{"compound": "AlMe2(OiPr) adsorbed on a free monolayer of WSe2", "system": "intact molecule, surface coverage 0.66 nm^-2", "method": "r²SCAN+rVV10", "shortest adsorbate–surface Al–Se distance [Å]": 2.98}